{"compound": "CrTiNbN3", "space_group": "P3m1", "system": "+0.75% biaxial strain in the (10-10) plane", "method": "DFT (PBEsol)", "unit cell dimension c [Å]": 7.286, "density [g/cm³]": 6.835, "mean NN distance [Å]": 2.086, "min. N–1NN distance [Å]": 2.052, "maximum distance from N to its first-shell neighbors [Å]": 2.197, "(10-10) out-of-plane strain [%]": -0.564}
{"compound": "Mn14FeCo", "space_group": "P4/mmm", "method": "MACE-MPA-0 (machine-learned potential)", "mean atomic volume [Å^3/atom]": 11.1}
{"compound": "monoclinic C5H8NO3PTe", "space_group": "No. 14", "method": "DFT-LDA", "remark": "doubtful: it includes the strain energy of another functional's geometry", "E_f [eV/atom]": -0.60}
{"compound": "hexagonal N2V3Zn", "space_group": "No. 194", "method": "DFT (PBEsol)", "mean density of states in a window of roughly ±0.4 eV centred on EF [states/eV per atom]": 0.592}